We ran optB88-vdW on cubic Au2CoSn [No. 225] (remark: not the ground state) and found that its DOS near EF (about ±0.2 eV) is 1.187 states/eV per atom, its average vF is 2.558 10⁵ m/s, its spin polarisation near the Fermi level is -64.68 % and its largest local magnetic moment (spin contribution) is 1.400 μB.
We ran PBEsol on YPd5Al2 [I4/mmm] and found that its DOS near EF (about ±0.2 eV) is 0.266 states/eV per atom.
When monoclinic NiAu2 [No. 12] (under 4 GPa pressure) is calculated with r²SCAN, the DOS near EF (about ±0.2 eV) is 0.565 states/eV per atom, the spin polarisation near the Fermi level is -48.62 % and the largest local magnetic moment (spin contribution) is 0.637 μB.
We ran r2SCAN-L on CaRhCoP2 [I-4m2] and found that its DOS near EF (about ±0.2 eV) is 0.494 states/eV per atom, its spin polarisation near the Fermi level is 28.77 % and its largest local magnetic moment (spin contribution) is 0.866 μB.